DFT results

transition-state theory on rev-vdW-DF2 with r²SCAN+rVV10's prefactor gives a Si adatom on bare NiAl(110) (remark: the same calculation in r2SCAN+rVV10 missed its lab check on barriers) a single-path hopping rate in the most favorable direction at 25 °C of 93000 s⁻¹, a single-path hopping rate in the most favorable direction at 100 °C of 3.6e+06 s⁻¹, a single-path hopping rate in the most favorable direction at 250 °C of 2.3e+08 s⁻¹ and a single-path hopping rate in the most favorable direction at 400 °C of 2.3e+09 s⁻¹.